compound; symmetry; theory; result
Ru₂WAl; P4/mmm; DFT-r2SCAN; "Drude plasma frequency 5.67 eV; rms electron group velocity at EF 5.75 ×10⁵ m/s; interconnect figure of merit ρλ 9.50 ×10⁻¹⁶ Ω m²; minimum plasma energy ħω_p 2.71 eV; ħω_p (max) 6.68 eV; product of resistivity and electron mean free path along the most favourable axis 6.80 ×10⁻¹⁶ Ω m²"
SrMn₃(BO₃)₄; C2; r2SCAN+U; "mean Sr Bader volume 15.4 Å³; mean Mn Bader volume 7.5 Å³; mean B Bader volume 1.5 Å³; mean O Bader volume 13.1 Å³"
Np2Ir3Zn; R-3m; DFT-r2SCAN; "Np 6d orbital occupancy per atom 2.6; occupied Np 6d band center relative to the Fermi level -3.13 eV; Np 5f orbital occupancy per atom 4.1; occupied Np 5f band center relative to the Fermi level -1.05 eV; Ir 5d orbital occupancy per atom 8.0; occupied Ir 5d band center relative to the Fermi level -2.91 eV"
SrAgZnF₆; C2/c; DFT-r2SCAN; "first-order pressure coefficient of the electronic gap -26.5 meV/GPa; computed band gap volume deformation potential 1.61 eV; computed logarithmic volume derivative of the minimum direct bandgap 1.59 eV; d ln μ/d ln V of the magnetic moment μ 0.06; bulk modulus B 60.8 GPa"
TaNb₄In; C2/m; DFT-r2SCAN; "lightness (L*) 80; CIELAB a* (+ red, − green) 0.00; b* coordinate in CIELAB colour space 4; C* (CIELAB color) 4"
Nb₂FeAl₃; P6₃/mmc; DFT-r2SCAN; magnetic moment 0.00 μB per atom
Rb3Tl2I5; C2/m; r2SCAN+rVV10 shifted to the HSE06 gap; "static refractive index n(0) 1.94; high-frequency dielectric constant 3.78; n(589 nm) 2.02; long-wavelength birefringence 0.027; birefringence at 589 nm 0.038; Abbe number (νd) 16"
LaAlSi₂; P3̄m1; DFT-r2SCAN; average interband contribution to Im(ε) in the 800–2500 nm range 19
CeAsTe; I4/mmm; r2SCAN+rVV10; N(EF) including spin-orbit coupling 0.75 per eV per atom
La₄Ag₃; I4/mmm; DFT-r2SCAN; "Drude plasma frequency 3.29 eV; rms electron group velocity at EF 3.81 ×10⁵ m/s; interconnect figure of merit ρλ 19.3 ×10⁻¹⁶ Ω m²; minimum plasma energy ħω_p 2.61 eV; ħω_p (max) 3.59 eV; product of resistivity and electron mean free path along the most favourable axis 16.0 ×10⁻¹⁶ Ω m²"
CuSnAs2; I-42d; DFT-r2SCAN; N(EF) including spin-orbit coupling 0.56 per eV per atom
C10H10N4O; Cc; r2SCAN+SOC; "SOC-induced valence-band spin splitting 0.00 meV; conduction-band spin splitting 0.00 meV"
KYCuS₃; P2₁/m; r2SCAN+rVV10; "Drude plasma frequency 1.57 eV; rms electron group velocity at EF 2.06 ×10⁵ m/s; interconnect figure of merit ρλ 43.3 ×10⁻¹⁶ Ω m²; minimum plasma energy ħω_p 0.55 eV; ħω_p (max) 2.36 eV; product of resistivity and electron mean free path along the most favourable axis 20.5 ×10⁻¹⁶ Ω m²"
Ba₅Sr; Cm; DFT-r2SCAN; formation enthalpy -0.06 eV per atom
LuTi2Ga4; I4/mmm; DFT-r2SCAN; volume 17.2 A^3/atom
Ba2BiVO6; Cmc21; DFT-r2SCAN; "energy above the convex hull 44 meV atom⁻¹; E_coh 5.45 eV per atom; density 5.56 g/cc; SOC-corrected formation energy -2.601 eV per atom"
Ta₃Nb₈; C2/m; DFT-r2SCAN; volume 18.0 A^3/atom
Y₂RhGa₂; C2/m; DFT-r2SCAN; ρλ along the worst axis 62.0 ×10⁻¹⁶ Ω m²
CoSO4; P3121; r2SCAN+U; "bulk/shear modulus ratio 1.95; speed of sound (longitudinal) 3.86 km s⁻¹; transverse wave speed cT 2.13 km s⁻¹; Debye sound velocity vD 2.37 km s⁻¹; TD 299 K; minimum lattice thermal conductivity κ_min 0.81 W/(m·K)"
Ba₂Pb₂Cu₂TaO₈Cl; P4/mmm; DFT-r2SCAN; effective mass of electrons 1.10 m_e
Ac₂PH₂Br; P3̄m1; DFT-HSE06; "computed direct gap Eg^dir 2.28 eV; computed Eg^SOC 2.27 eV; computed minimum direct band gap with spin-orbit coupling 2.27 eV"
MgZr₂Ta; Pmmm; DFT-r2SCAN; "unscreened Drude plasma energy 4.34 eV; lowest bare plasma energy over all polarisations 3.30 eV; lowest plasmon energy ħω_pl 16.37 eV; LSPR quality factor −ε′/ε″ (λ = 633 nm) 0.15; αs (opaque sample) 40 %; T_lum (film thickness 10 nm) 21 %"
ThSn₂O₆; C2/m; DFT-HSE06; "computed direct gap Eg^dir 4.60 eV; computed Eg^SOC 4.39 eV; computed minimum direct band gap with spin-orbit coupling 4.39 eV"
C₈H₇IO; Cc; r2SCAN+rVV10; formation enthalpy -0.10 eV per atom